HSE06 predicts that Ta on Zr's site next to interstitial H in monoclinic ZrO2 in P21/c (in its lowest form at each charge) (remark: the supercell may bias an open shell's anisotropy; not checked against measurements) has a formation energy change ΔE<sub>form</sub> at the VBM for defect charge -1 and a -1.5% hydrostatic change in cell volume of 6 meV, a formation energy change ΔE<sub>form</sub> at the VBM for defect charge -1 and a +1.5% hydrostatic change in cell volume of 20 meV, a change in defect formation energy at -2% biaxial strain in the (001) plane for charge state -1, with the Fermi level at the VBM of 242 meV, a change in defect formation energy at +2% biaxial strain in the (001) plane for charge state -1, with the Fermi level at the VBM of -161 meV, a change in defect formation energy at -1% strain under uniaxial stress along [100], charge state -1, Fermi level at the VBM of 51 meV and a change in defect formation energy at +1% strain under uniaxial stress along [100], charge state -1, Fermi level at the VBM of -53 meV.

LDA predicts that HfSSe on ZrS<sub>2</sub> with the Se plane at the interface (Se-Hf-S upward), sliding from AbC AbC to AbC BcA stacking (sites lettered from the bottom, anions in capitals, strained to a common lattice) (remark: not checked against measurements) has an in-plane lattice constant of 3.613 angstrom, a change in the vacuum-to-vacuum electric potential difference, top minus bottom of 21.5 mV, a reversible 2D polarisation P<sub>⊥</sub> (half the absolute change in perpendicular dipole moment per unit area) of 0.095 pC/m, a sliding barrier relative to AbC AbC stacking of 44.03 meV per unit cell, an area-normalized sliding barrier from AbC AbC stacking of 3.896 meV Å⁻² and a barrier for layer sliding away from the AbC BcA registry of 0.87 meV per unit cell.

r2SCAN with a full core hole predicts that an O atom (neighbours Ga at 1.82 Å (which has 4 O), Zn at 2.04 Å (4 O), In at 2.15 Å (5 O); 4.0 Å from the defect) at an O vacancy (charge 0; the missing O was bonded to 2 In and 1 Zn; nearest metals Zn at 1.6 Å, In at 1.9 Å, In at 1.9 Å, Ga at 3.3 Å and Zn at 3.6 Å) in amorphous InGaZnO4 (cooled at 3 K/ps) (1 eV broadening, energy scale calibrated to ZnO's measured peak) (remark: such values missed their lab check; a learned potential made the glass) has an oxygen K-edge photoabsorption onset (defined by σ reaching 0.25 Mb) of 532.00 eV, an intensity-weighted mean energy of the O K-edge absorption (528–548 eV) of 538.37 eV and an O K-edge XAS peak position (only peak) of 535.3 eV.

r2SCAN on r2SCAN+rVV10 geometries predicts that a C atom (bonded to H and 2 C, and to Ga of the surface) of intact adsorbed acetylacetone (enol) on bare GaN(10-10) surface (coverage 1.01 per nm²) (remark: at best metastable, as a reacted form is lower) has an initial-state Bader charge of C (no core hole) of -0.28 e, a Bader charge of C with the core hole (hole charge included) of -1.21 e and an extra electrons in the adsorbate's Bader volumes with the core hole relative to the ground state (overestimate of charge transfer) of 0.37.